When monoclinic CeOF2 (P21/c) is calculated with r²SCAN, the bulk modulus is 124 GPa. When KAgSe (P4/nmm) is calculated with r²SCAN, the bulk modulus is 31 GPa.